compound	system	method	remark	quadrupole coupling C_Q of ¹⁷O [MHz]
InGaZnO$_4$ (amorphous, quench rate = 3 K/ps)	O atom (bonded to 1 In, 1 Ga and 1 Zn at 1.84 to 2.17 Å), defect-free, quenched sample 8	r2SCAN with semicore states	such values missed their lab check; a learned potential made the glass	-3.70